First-principles data

When SnSr2N2 [Cmce] is calculated with DFT (r2SCAN), the elastic constant (C11) is 122 GPa, the elastic constant (C12) is 38.1 GPa, the elastic constant (C13) is 37.9 GPa, the elastic constant (C22) is 133 GPa, the elastic constant (C23) is 33.7 GPa and the elastic constant (C33) is 113 GPa.
When Ir2Rh3Ca2B4 [Fmmm] is calculated with DFT (r2SCAN), the elastic constant (C11) is 387 GPa, the elastic constant (C12) is 91.5 GPa, the elastic constant (C13) is 101 GPa, the elastic constant (C22) is 258 GPa, the elastic constant (C23) is 128 GPa and the elastic constant (C33) is 393 GPa.
We ran r²SCAN+rVV10 on TaZrS4 [C2/m] and found that its elastic constant (C11) is 48.1 GPa, its elastic constant (C12) is 10.6 GPa, its elastic constant (C13) is 33.9 GPa, its elastic constant (C22) is 165 GPa, its elastic constant (C23) is 31.0 GPa and its elastic constant (C33) is 112 GPa.
When Ba2MgPt2 [Immm] is calculated with DFT (r2SCAN), the elastic constant (C11) is 82.2 GPa, the elastic constant (C12) is 29.0 GPa, the elastic constant (C13) is 37.6 GPa, the elastic constant (C22) is 47.1 GPa, the elastic constant (C23) is 31.2 GPa and the elastic constant (C33) is 73.4 GPa.
We ran DFT (r2SCAN) on AuCa3 [Pnma] and found that its elastic constant (C11) is 50.4 GPa, its elastic constant (C12) is 23.9 GPa, its elastic constant (C13) is 24.1 GPa, its elastic constant (C22) is 33.4 GPa, its elastic constant (C23) is 15.1 GPa and its elastic constant (C33) is 44.4 GPa.
When CaTiSi2O7 [C2] is calculated with DFT (r2SCAN), the elastic constant (C46) is 8.6 GPa.
We ran DFT (r2SCAN) on Ir3Ti2Zr [P4/mmm] and found that its elastic constant (C11) is 333 GPa, its elastic constant (C12) is 149 GPa, its elastic constant (C13) is 177 GPa, its elastic constant (C33) is 368 GPa, its elastic constant (C44) is 87.0 GPa and its elastic constant (C66) is 80.5 GPa.
When Ba2P2Se6 [P21/c] is calculated with r²SCAN+rVV10, the elastic constant (C44) is 21.2 GPa, the elastic constant (C55) is 22.0 GPa, the elastic constant (C66) is 10.9 GPa, the elastic constant (C15) is -4.0 GPa, the elastic constant (C25) is -0.8 GPa and the elastic constant (C35) is 0.6 GPa.